crystal; symmetry; functional; result
CsPrHgSe3; Cmcm, No. 63; r2SCAN+rVV10; "average Cs Bader charge 0.81 e; average Pr Bader charge 1.90 e; average Hg Bader charge 0.23 e; average Se Bader charge -0.98 e"
LuPdGe; Imm2, No. 44; r2SCAN meta-GGA; "average Lu Bader charge 1.69 e; average Pd Bader charge -1.05 e; average Ge Bader charge -0.65 e"
La2ScPt4Sn3; P-4m2, No. 115; r2SCAN meta-GGA; "average La Bader charge 1.62 e; average Sc Bader charge 1.57 e; average Pt Bader charge -1.48 e; average Sn Bader charge 0.37 e"
Y2RuGe2; C2/m, No. 12; r2SCAN meta-GGA; "average Y Bader charge 1.61 e; average Ru Bader charge -1.08 e; average Ge Bader charge -1.07 e"
Y4Fe4Co12B3C; P-6m2; r2SCAN meta-GGA; "average Y Bader charge 1.66 e; average Fe Bader charge -0.04 e; average Co Bader charge -0.30 e; average B Bader charge -0.57 e; average C Bader charge -1.15 e"
NiGa; P6/mmm, No. 191; r2SCAN meta-GGA; "average Ni Bader charge -0.36 e; average Ga Bader charge 0.36 e"
Ba2AgZn; R3m; r2SCAN+rVV10; "average Ba Bader charge 0.79 e; average Ag Bader charge -1.00 e; average Zn Bader charge -0.59 e"
CsKNpF6; P-31c, No. 163; r2SCAN+U; "average Cs Bader charge 0.95 e; average K Bader charge 0.91 e; average Np Bader charge 2.77 e; average F Bader charge -0.77 e"
Cs2ZnH4; Pnma; r2SCAN meta-GGA; "average Cs Bader charge 0.80 e; average Zn Bader charge 0.60 e; average H Bader charge -0.55 e"
VW2Cr; Fm-3m, No. 225; r2SCAN meta-GGA; "average V Bader charge 0.73 e; average W Bader charge -0.48 e; average Cr Bader charge 0.24 e"
MgPd4GaAl2; R-3m, No. 166; r2SCAN meta-GGA; "average Mg Bader charge 1.61 e; average Pd Bader charge -1.36 e; average Ga Bader charge 0.53 e; average Al Bader charge 1.66 e"
CaIn8; I4/mmm; r2SCAN meta-GGA; "average Ca Bader charge 1.34 e; average In Bader charge -0.17 e"